First-principles data

At the scalar-relativistic Hartree-Fock level, an isolated system of one neutral carbon atom and one neutral cobalt atom (lowest electronic state found, head-on collision, vs. center-of-mass energy) (remark: not checked against measurements) shows a distance of closest approach (at 3000 eV) of 0.2098 Å.
At the DLPNO-CCSD(T)/CBS//B3LYP-D4 plus ωB97M-V/SMD solvation level, the aqueous [Al(OH)<sub>3</sub>(NH<sub>2</sub>)]⁻ → [AlF(OH)<sub>3</sub>]⁻ conversion by HF with release of NH<sub>3</sub> (undissociated species, c = 1 mol/L, pure H2O as implicit solvent only) (remark: checked against only a few measurements; the continuum hydrates HF too weakly; continuum solvation is poor at so high a charge) shows a Gibbs energy of reaction at 25 °C of -140.2 kJ/mol.
At the CCSD(T)//ωB97X-D3(BJ) level, the gas-phase dissociative ionization e⁻ + GeHBr3 → GeBr3⁺ + H + 2 e⁻ (remark: not checked against measurements) shows a thermochemical threshold energy at 0 K of 11.29 eV.
According to LDA on r²SCAN+rVV10 geometries, a free-standing fluorite (Fm-3m) CeO<sub>2</sub>(100) slab with 6 cation layers (H<sub>2</sub>O coverage of 3 per 29 Å² on each side) (remark: not checked against measurements) has an energy relative to the bulk cubic (fluorite, Fm-3m) phase and free H2O at 0 K of -219.8 meV per cation.
According to PBEsol on HSE06 geometries, interstitial Fe (Fe<sub>i</sub>) in GaN (charge +3, spin 5/2, about C3v symmetry, nucleus: Ga with 4 N at 1.93 to 2.02 Å, 4.21 Å from the atom with the most spin, mean of 3 alike) (remark: the isotropic part lacks core polarization) has an isotropic ⁶⁹Ga hyperfine coupling a of 2.85 MHz and an axial ⁶⁹Ga hyperfine coupling b (A∥ = a + 2b) of 0.93 MHz.
According to optB88-vdW//r²SCAN+rVV10, the reaction O-H* + Hf(NMe2)4 → O-Hf(NMe2)3* + HNMe2 (Hf(NMe2)4 = tetrakis(dimethylamido)hafnium) at a full inhibitor layer of (dimethylamino)trimethylsilane (bound by SiMe3(NMe2) + H* → SiC3H9* + C2H7N; 2.7 per nm²), less one molecule per cell, on amorphous WO<sub>3</sub> surface bearing 4.1 OH groups per square nanometer, a model of the native oxide on W metal (supercell area of 1.46 nm²) (remark: not checked against measurements; may be too low, as electrons probably enter the slab's coarsely sampled conduction band; one patch of a glass that a learned potential made) has a reaction energy (from the separated reactants to the adsorbed products) of -0.53 eV and a reaction energy (from the separated reactants to the separated products) of -0.41 eV.
At the PBEsol level, B at a substitutional site (BC) in cubic diamond (C) (zero net charge, N↑ − N↓ = 1) (remark: its small supercell probably lowers the symmetry; rough, as its electronic state depends on the k-points) shows a distance from B to C (the 2 nearest C) of 1.57 Å, a distance from B to C (the 3rd nearest C) of 1.60 Å and a distance from B to C (the 4th nearest C) of 1.60 Å.
At the PBEsol on HSE06 geometries level, a N–Pt defect pair (NSi–PtSi) in Si (charge 0, spin 1/2, about C1 symmetry, nucleus: Si with 4 Si at 2.35 to 2.36 Å, 5.98 Å from the atom with the most spin) (remark: this charge is never the stable one; the isotropic part lacks core polarization) shows an isotropic ²⁹Si hyperfine coupling a of -30.4 MHz and an axial ²⁹Si hyperfine coupling b (A∥ = a + 2b) of -3.66 MHz.
According to B3LYP-D4/C-PCM, the second transition state in the aqueous cleavage of the Sb-O bond of Sb(OH)2-OSb(OH)2 (a cluster model of the native oxide of a III-V compound of Sb) by HF (3 further explicit waters, etchant at 1 mol/L, associative path; at this point: 2 H transfers) has a Sb-O distance (bond to the leaving group) of 2.150 Å and a magnitude of the imaginary frequency of 592 cm-1.
According to PBE0-D3(BJ)//ωB97X-D3(BJ), an intermediate of the gas-phase reaction SiCl(CH3)3 + Si(NH2)(OSiH3)3 → Si(CH3)3(NH2) + SiCl(OSiH3)3 (singlet, whose only reacting bonds are the old Si-N and the new Si-N; second reactant: a molecular model of an amino group on oxide; surface modeled: silicon oxynitride) (remark: not checked against measurements) has an enthalpy at 298 K relative to the separated reactants of 10.0 kJ/mol.
At the ωB97M-V/SMD//B3LYP-D4 level, the second intermediate in the aqueous cleavage of the Si-O bond of Si(OH)2-O in the ring Si(OH)2O(Si(OH)2O)3 (a cluster model of SiO2) by acid hydrolysis with H3O⁺ (3 further explicit waters, etchant at 1 mol/L, associative path; at this point: adduct) shows a Si-O Wiberg bond order (bond to the leaving group) of 0.38, an intrinsic atomic orbital charge on the central Si of 1.90 e and an intrinsic atomic orbital charge on the leaving O of -0.85 e.
According to r²SCAN+rVV10, OH_S defect in free-standing single-layer 2H-MoS<sub>2</sub> (remark: such values missed their lab check) has a transition level above valence band (+1/0) of 1.27 eV, a transition level below conduction band (+1/0) of 0.50 eV and a transition level relative to the vacuum level (+1/0) of -4.89 eV.
At the r²SCAN+rVV10 level, one iridium atom on an unsupported GaSe monolayer with one selenium vacancy on the upper side (adsorbed from above) (remark: this method missed its lab check) shows a height above the sheet's mid-plane of 2.33 Å.
According to rev-vdW-DF2, the CCHC(O)CHC/Rh(211) adsorption system has a shortest bond from adsorbate C to surface Rh of 2.00 Å, a longest C-C bond length within the adsorbate of 1.51 Å, a C-H bond length within the adsorbate of 1.10 Å and a C-O bond length within the adsorbate of 1.23 Å.
According to r²SCAN+rVV10, SiCl2 adsorbed on amorphous HfO2 with 6.7 OH per nm² (coverage 0.84 per nm², intact) (remark: one small patch, and a learned potential made the glass; a bond of the surface opens) has a net Bader charge on the adsorbate of 0.15 e and a vacuum level shift on adsorption of 1.16 eV.
At the rev-vdW-DF2 level, atomic O on the Al-terminated θ-CuAl2(001) surface (O coverage 9.6 atoms/nm² (7 per cell), most weakly bound adatom at its most stable site, the rest staying adsorbed) (remark: the layer reconstructs the surface, and other reconstructions may be lower) shows a vibrational frequency of O in the fixed host (lowest of three modes) of 291 cm⁻¹, a vibrational frequency of O in the fixed host (middle of three modes) of 384 cm⁻¹ and a vibrational frequency of O in the fixed host (highest of three modes) of 641 cm⁻¹.
At the RPBE level, the asymmetric 43.2° grain boundary (5 -8 4)/(-10 -2 1) (Σ35) in fluorite PtAl2 (remark: not checked against measurements; may depend on the cell's size) shows a grain boundary energy of 0.79 J/m².
According to r²SCAN+rVV10, a 5-layer stack of WS2 in AbA CaC AcA CaC AcA stacking (sites lettered from the bottom, anions in capitals) (remark: not checked against measurements) has an interlayer binding energy (per interface) of 22.63 meV/Å², an electrostatic potential step (vacuum above minus below) of 54.6 mV and an out-of-plane 2D polarization (positive upward) of 0.483 pC/m.
At the B3LYP-D4/C-PCM level, the third transition state in the aqueous cleavage of the B-N bond of B(NH2)(OH)-NHB(NH2)2 (a cluster model of boron nitride) by F⁻ (3 further explicit waters, etchant at 1 mol/L, associative path; at this point: B-N breaks) shows a B-N distance (bond to the leaving group) of 2.142 Å and a magnitude of the imaginary frequency of 268 cm-1.
At the r²SCAN-D4/SMD//B3LYP-D4 level, the reaction of H<sub>2</sub>O<sub>2</sub> with SiH<sub>3</sub>(GeH<sub>3</sub>) in water to give H<sub>2</sub>O and SiH<sub>2</sub>(OH)(GeH<sub>3</sub>) (undissociated species, c = 1 mol/L, pure H2O as implicit solvent only) (remark: checked against only a few measurements) shows a Gibbs energy of reaction at 25 °C of -403.2 kJ/mol.
At the r²SCAN on r²SCAN+rVV10 geometries level, a surface Mo atom (bonded to 10 Mo, and to O of the adsorbate; 0.1 Å above the adsorbate-free surface's top heavy atom) beside intact adsorbed RuCpEt(CO)2 on bare Mo(110) slab (areal coverage of 0.89 per square nanometer) shows a Bader charge of Mo (ground state) of 0.24 e and a Bader charge of Mo (with the core hole, counting its charge) of -0.19 e.
According to r²SCAN+rVV10, the 16-formula-unit anatase TiO<sub>2</sub> supercell with 1 Ge substituted for Ti (fully relaxed, space group P-4m2) (remark: not checked against measurements) has a shortest lattice constant of 3.766 Å, a middle lattice constant of 3.766 Å, a longest lattice constant of 9.533 Å, a volume per formula unit of 33.80 Å³ and a largest displacement from an ideal site of 0.09 Å.
At the ωB97M-V//ωB97X-D3(BJ) level, CH<sub>3</sub>CCl<sub>3</sub>⁻(g, loosely bound complex) → CH<sub>3</sub>CCl<sub>2</sub>⁻(g) + Cl(g) (parent molecule: 1,1,1-trichloroethane) (remark: not checked against measurements) shows a dissociation energy at 0 K of 2.73 eV.
At the rev-vdW-DF2//r²SCAN+rVV10 level, the reaction N-H* + MoO2Cl2 → N-MoO2Cl* + HCl at a full inhibitor layer of pinacolborane (bound by HBpin + H* → BC6H12O2* + H2; 1.7 per nm²) on non-crystalline Si<sub>3</sub>N<sub>4</sub> with 4.3 surface NH<sub>2</sub> and 4.3 surface NH per square nanometer (supercell area of 1.16 nm²) (remark: not checked against measurements; an unconfirmed saddle; its edge-sharing tetrahedra may be unusually reactive; one patch of a glass that a learned potential made; the slab has a lower form) shows a transition-state energy (relative to the separated reactants) of 0.44 eV and an activation barrier (from the adsorbed state) of 1.07 eV.